DFT results

Calculations on D03 Cu3Al with HSE06 yield a volume of 12 Å³ per atom. With rSCAN, we obtain for cubic CrAl in Pm-3m (remark: not the ground state) a volume of 14 Å³ per atom.